First-principles data

compound; symmetry; method; shear modulus (Hill average) [GPa]; Young's modulus (Hill average) [GPa]; elastic constant C11 [GPa]; elastic constant C12 [GPa]; elastic constant C13 [GPa]; elastic constant C33 [GPa]
Zn2TeSe; P3m1, #156; Stillinger-Weber (force field); 32.72; 86.15; 132.4; 63.30; 49.15; 118.8